Computed values

BaCu$_5$La$_4$O$_{12}$ (P4/m); r2SCAN shifted to the HSE06 gap; ordinary-ray index of refraction at a wavelength of 589 nm: 2.53; real part of the refractive index for E ∥ c at 589 nm: 2.84